At the GGA-PBEsol level, Si5CGe4 (Imm2) (biaxially strained by +1% in the (001) plane) shows a strain energy of 1.938 meV atom⁻¹ and an average of the two in-plane principal stresses (tension taken as positive) of 1.626 GPa.
According to MACE-MPA-0 (machine-learned potential), hexagonal La2O2S (P-3m1) (+2.4% uniaxial strain along [0001], other dimensions held) has a strain energy of 5.914 meV atom⁻¹ and a σ_uniaxial (tensile > 0) of 3.932 GPa.
According to GGA-PBEsol, ordered Mg0.25Zn0.75O (Cm) (shear strain of +3.6% between the [010] and [100] directions) has a strain energy of 1.893 meV atom⁻¹ and a shear stress σ_s of 1.426 GPa.
At the GFN1-xTB (tight binding) level, β-Ga2O3 (C2/m) (biaxially strained by +3% in the (001) plane) shows a strain energy of 15.11 meV atom⁻¹ and an average of the two in-plane principal stresses (tension taken as positive) of 6.936 GPa.
According to PET-OMat-S (machine-learned potential), HfSiSe (P4/nmm) (biaxially strained by -1% in the (001) plane) (remark: doubtful: it relaxed to a cell whose proportions differ from the given one's by over 8%) has a strain energy of 0.268 meV atom⁻¹ and an average of the two in-plane principal stresses (tension taken as positive) of -0.162 GPa.
At the GGA-PBEsol level, BaPbTi2O6 (Pmm2) (-3% biaxial strain in the (001) plane) shows a strain energy of 13.37 meV atom⁻¹ and an average of the two in-plane principal stresses (tension taken as positive) of -4.578 GPa.
According to CHGNet 0.3.0 (machine-learned potential), InCu3O2 (R-3m) (biaxially strained by +2.4% in the (0001) plane) has a strain energy of 3.147 meV atom⁻¹ and an average of the two in-plane principal stresses (tension taken as positive) of 1.388 GPa.
According to SevenNet-l3i5 (machine-learned potential), SmPd2Ga2 (I4/mmm) (biaxially strained by -1% in the (110) plane) (remark: doubtful: it relaxed to a cell whose proportions differ from the given one's by over 8%) has a strain energy of 0.983 meV atom⁻¹ and an average of the two in-plane principal stresses (tension taken as positive) of -0.787 GPa.
According to PET-OMat-S (machine-learned potential), KLaSn2O6 (P4/mmm) (-1% biaxial strain in the (110) plane) has a strain energy of 2.505 meV atom⁻¹ and an average of the two in-plane principal stresses (tension taken as positive) of -2.930 GPa.
At the PET-OMAD-S (machine-learned potential) level, HfTiSi2 (Pmn21) (-2.25% biaxial strain in the (001) plane, other dimensions held) shows a strain energy of 18.28 meV atom⁻¹ and an average of the two in-plane principal stresses (tension taken as positive) of -8.805 GPa.
According to DFT-LDA, an ultrathin sheet of ordered TiS1.5Se0.5 (uniaxial Δa/a_0 = +2% at fixed transverse dimensions, with a the shortest lattice vector) has a strain energy of 2.963 meV atom⁻¹ and a uniaxial membrane stress (negative in compression) of 1.689 N/m.
According to GGA-PBE, an ultrathin sheet of GeBi2Se2Te2 (-1% in-plane uniaxial strain perpendicular to the shortest lattice vector) has a strain energy of 0.522 meV atom⁻¹ and a uniaxial membrane stress (negative in compression) of -0.706 N/m.
At the GFN1-xTB (tight binding) level, Ga4P2AsSb (Amm2) (+1.5% uniaxial strain along [100]) shows a strain energy of 1.479 meV atom⁻¹ and a σ_uniaxial (tensile > 0) of 1.239 GPa.
According to rigid-ion Morse (force field), TiO2 (Fd-3m) (+3% biaxial strain in the (001) plane, other dimensions held) has a strain energy of 23.72 meV atom⁻¹ and an average of the two in-plane principal stresses (tension taken as positive) of 5.122 GPa.
At the PET-OMat-S (machine-learned potential) level, D019 Fe3Sn (biaxially strained by +1% in the (0001) plane) shows a strain energy of 2.121 meV atom⁻¹ and an average of the two in-plane principal stresses (tension taken as positive) of 2.293 GPa.
At the MACE-MPA-0+D3(BJ) (machine-learned potential) level, Hf2ZrSi3N8 (P1) (biaxially strained by -2% in the (010) plane) shows a strain energy of 9.129 meV atom⁻¹ and an average of the two in-plane principal stresses (tension taken as positive) of -6.574 GPa.